Compound & Space group & Case & Theory & Remark & Result & experiment \\
\hline
CaMg2Bi2 & P-3m1 & (0001) surface & r²SCAN & - & surface energy 0.5 J/m² & - \\
CaAlGe & P-62m & - & r²SCAN & - & net magnetic moment 0.0 μB per atom & - \\
B2 AlRu(100) surface & - & - & r²SCAN & - & surface energy 2.8 J/m² & - \\
HfSnO4 & Pc & - & r²SCAN & - & formation energy -2.8 eV per atom & - \\
lanthanum yttrium tantalum oxide La2YTa3O12 & No. 15 & - & HSE06 & - & calculated band gap 5.7 eV & - \\
scandium sulfide Sc3S4 & No. 166 & - & r²SCAN & - & plasma frequency along a 3.06 eV; plasma frequency along b 3.06 eV; plasma frequency along c 0.35 eV & - \\
Hf4TiO5 & P31m & - & r²SCAN+U & - & net magnetic moment 0.0 μB per atom & - \\
Sn2AsTe & No. 166 & - & r²SCAN+rVV10 & - & bulk modulus 59 GPa & - \\
NiPd3O4 & Pnnm & temperature: 300 & Boltzmann equation in the hybrid HSE06 & without scattering by spins & mean lattice thermal conductivity in HSE06 at 300 K 53.6 W/(m K); lattice thermal conductivity in its worst direction at 300 K by the Boltzmann equation in HSE06 49.65 W/(m K); ratio of the best direction's lattice thermal conductivity to the worst's at 300 K by the Boltzmann equation in HSE06 1.20 & - \\
CaY3O2N2 & R-3m & (01-18) surface & r²SCAN & - & work function 2.5 eV & - \\
MgO & Fm-3m & temperature: 300, grain: 20 & HSE06 & - & lattice thermal conductivity along c at 300 K by the Boltzmann equation in HSE06 54.43 W/(m K) & thermal conductivity = 36 W/(m K) (approximate value) \\
Nb4N5 & I4/m & - & r²SCAN & - & width of the hyperbolic range of photon energy 0.70 eV; chroma C* 20; lightness L* 82; redness a* -1; yellowness b* 20; least plasma energy over polarisations 2.90 eV & - \\
Nd2SbTe5 & No. 38 & - & r²SCAN, from the Fermi surface & - & mean plasma frequency 4.37 eV & - \\
Ca3Pd2O6 & C2/c & (11-1) surface & r²SCAN & - & ionization potential 3.9 eV & - \\
GaInPtCa2As3(01-12) surface & No. 156 & - & r²SCAN+rVV10 & - & surface energy 0.9 J/m² & - \\
GeW2O6 & No. 136 & temperature: 300 & HSE06 & - & lattice thermal conductivity along c at 300 K by the Boltzmann equation in HSE06 23.76 W/(m K) & - \\